DFT results

[r2SCAN+rVV10] vacancy of W beside O on Se's site in free-standing monolayer 2H-WSe2 (remark: not checked against measurements): pairing energy (neutral defects, isolated defects minus complex) = 0.42 eV
[r²SCAN] Ni3Si in Pm-3m, Si on Ni's site paired with one Ni vacancy (remark: not checked against measurements; uses lower magnetic states in which it wasn't relaxed): pairing energy (Ni vacancy and Si on Ni's site, isolated defects minus complex) = 0.14 eV
[RPBE] pentamolybdenum trisilicide in I4/mcm, Mo_Si-V_Si pair (remark: not checked against measurements): pairing energy (Si vacancy and Mo on Si's site, isolated defects minus complex) = 0.06 eV
[r2SCAN+rVV10] H-adatom-decorated Nb_Mo in isolated 1L 2H-MoS2 (remark: the same atoms are lower as another defect; not checked against measurements): pairing energy (neutral defects, isolated defects minus complex) = 1.49 eV
[PBEsol] titanium trialuminide in I4/mmm, Ti_Al-V_Al pair, Al3Ti-type structure (remark: not checked against measurements; its lowest form is Ti vacancy plus 2 × Ti on Al's site): pairing energy (Ti vacancy and 2 × Ti on Al's site, isolated defects minus complex) = 0.81 eV
[r²SCAN] CuAl2 in I4/mcm, Cu-Al divacancy (remark: not checked against measurements): pairing energy (Al vacancy and Cu vacancy, isolated defects minus complex) = 0.06 eV
[rev-vdW-DF2] Ti on Mo's site beside an adatom of H in free-standing monolayer 2H-MoSe2 (remark: the same atoms are lower as another defect; not checked against measurements): pairing energy (neutral defects, isolated defects minus complex) = 1.34 eV
[RPBE] Al-Sc compound Al2Sc in Fd-3m, Al_Sc-V_Sc pair (remark: not checked against measurements): pairing energy (Sc vacancy and Al on Sc's site, isolated defects minus complex) = -0.06 eV
[PBEsol] Os-Al compound OsAl in Pm-3m, Al_Os-V_Os pair (remark: not checked against measurements): pairing energy (Os vacancy and Al on Os's site, isolated defects minus complex) = 0.16 eV
[r2SCAN+rVV10] single In-for-B substitution adjacent to adsorbed atomic hydrogen in a monolayer of hexagonal BN in vacuum (remark: depends on the cell's size; not checked against measurements): pairing energy (neutral defects, isolated defects minus complex) = 3.66 eV
[HSE06] divacancy on the sulfur sublattice within a single atomic plane of free-standing puckered SnS (monolayer) (remark: the same atoms are lower as another defect; not checked against measurements): pairing energy (neutral defects, isolated defects minus complex) = 0.33 eV
[rev-vdW-DF2] Sb on In's site beside a vacancy of Se in free-standing monolayer InSe (remark: not checked against measurements): pairing energy (neutral defects, isolated defects minus complex) = 0.88 eV